PdTa₃Zn₂ (P4/mmm) by DFT (r2SCAN) -> V/N 16.1 Å3/atom
MgPb₄Se₄Te (I4/m), using the Pb₄CdTeSe₄ cell parameters by GFN1-xTB (tight binding) (remark: without LO-TO splitting) -> highest-frequency Γ mode without LO–TO splitting 177 cm⁻¹
BN₃Sr₃ (P4/mmm) by WC -> V/N 17.1 Å3/atom
Al₂Mo₃Nb₃ (R32), using the W₃Mo₃Al₂ cell parameters by hybrid DFT (HSE06) -> average DOS within approximately ±0.2 eV of the Fermi level 0.676 states/eV per atom